compound	system	method	result
α-quartz SiO2(0001) with 9.7 geminal silanols per nm², then modified (OH replaced by Cl: 0.7 per nm²)	recoil ejection of Cl from the surface, outermost Cl coordinated to 1 Si of the surface, kicked straight out along the normal, lateral cell area 1.44 nm², 0 K	r²SCAN	length of its Cl-Si bond to the surface (before the kick) 2.05 Å; Bader charge of the kicked Cl (before the kick) -0.74 e; mean Bader charge of the Si bonded to it (before the kick) 3.16 e
Si(111), with one H on each top Si atom, then modified (H replaced by Cl: 5.2 per nm²)	recoil ejection of Cl from the surface, kick along the outward normal to the Cl atom, which has 1 Cl-Si bond to the surface and is outermost, 1.15 nm² cell at 0 K	r²SCAN	length of its Cl-Si bond to the surface (before the kick) 2.07 Å; Bader charge of the kicked Cl (before the kick) -0.74 e